initially bare Ag(111), after adsorbing 13.9 Cl per nm², 0.86 nm² cell; r2SCAN+rVV10 (remark: a rebuilt layer, which a real surface needn't reach; from a provisional projection); pre-modification mean ICOHP of the Ag-Ag back bonds that survive, at surface Ag that becomes bonded to 1 added Cl: -0.61 eV; mean ICOHP per intact Ag–Ag back bond in the modified surface, surface Ag carrying 1 added Cl: -0.60 eV